Calculated properties

With r2SCAN+rVV10, we obtain for SF4 adsorbed on amorphous SiO2 with 4.1 OH per nm² (coverage 0.69 per nm², intact) (remark: one small patch, and a learned potential made the glass; the surface is metastable, as it has a lower form) a deformation energy of the surface of 0.04 eV, a deformation energy of the adsorbate of 0.06 eV, an interaction energy of the deformed adsorbate and surface of -0.74 eV, a nonlocal dispersion term of the adsorption energy of -0.25 eV, a zero-point energy change on adsorption of 0.02 eV and a highest harmonic wavenumber of the adsorbate of 861 cm-1.
With LAK on r2SCAN geometries, we obtain for a Zn atom (bonded to 4 O; to 3 O without the defect; 2.83 Å from the defect) at an O vacancy (charge +2; the missing O was bonded to 1 In, 1 Ga and 1 Zn; nearest metals Ga at 2.1 Å, In at 2.4 Å, Zn at 2.4 Å, Zn at 2.8 Å and In at 3.2 Å) in low-density non-crystalline InGaZnO4 (mass density 5.24 g/cm³) (remark: such values missed their lab check; a learned potential made the glass) a quadrupole coupling C_Q of ⁶⁷Zn of -32.6 MHz.